Computed values

SevenNet-l3i5 (machine-learned potential) gives HgPb2Sn2Te5 (Imm2, no. 44) (remark: without LO-TO splitting) a highest phonon wavenumber at q = 0 (without LO–TO splitting) of 115 1/cm.

WC gives Ba2PdH4 (I4/mmm, no. 139) (remark: without LO-TO splitting) a highest phonon wavenumber at q = 0 (without LO–TO splitting) of 1720 1/cm.

HSE06 hybrid DFT predicts that WC-type ZrS (P-6m2) (remark: without LO-TO splitting) has a highest phonon wavenumber at q = 0 (without LO–TO splitting) of 334 1/cm.

r2SCAN meta-GGA predicts that Cd5HgO6 (C2/m, no. 12) (remark: without LO-TO splitting) has a highest phonon wavenumber at q = 0 (without LO–TO splitting) of 439 1/cm.

DFT (PBEsol) gives CaLaS2 (P4/mmm, no. 123) (remark: without LO-TO splitting) a highest phonon wavenumber at q = 0 (without LO–TO splitting) of 277 1/cm.

r2SCAN meta-GGA gives Cd2Pb2SeS3 (C2, no. 5) (using the Cd2Hg2SeS3 cell parameters) (remark: without LO-TO splitting) a highest phonon wavenumber at q = 0 (without LO–TO splitting) of 341 1/cm.

MACE-MPA-0+D3(BJ) (machine-learned potential) predicts that Sc2Si4O11 (P-1, no. 2) (using the Al2Si4O11 cell parameters) (remark: without LO-TO splitting) has a highest phonon wavenumber at q = 0 (without LO–TO splitting) of 1075 1/cm.

PET-OMAD-S (machine-learned potential) predicts that HfZrMoN2 (R3m, no. 160) (remark: without LO-TO splitting) has a highest phonon wavenumber at q = 0 (without LO–TO splitting) of 562 1/cm.

PET-OMat-S (machine-learned potential) gives CdCN2 (R-3m, no. 166) (strained +4.5% in shear between [0001] and [11-20]) (remark: without LO-TO splitting) a highest phonon wavenumber at q = 0 (without LO–TO splitting) of 2026 1/cm.

r2SCAN meta-GGA gives Mg6ZrS8 (Fm-3m, no. 225) (remark: without LO-TO splitting) a highest phonon wavenumber at q = 0 (without LO–TO splitting) of 362 1/cm.

HSE06 hybrid DFT predicts that Mg4ZnCd3Hg4 (P-43m, no. 215) (remark: without LO-TO splitting) has a highest phonon wavenumber at q = 0 (without LO–TO splitting) of 203 1/cm.

GFN1-xTB (tight binding) predicts that Ga3AlP3N (Pmm2, no. 25) (remark: without LO-TO splitting) has a highest phonon wavenumber at q = 0 (without LO–TO splitting) of 397 1/cm.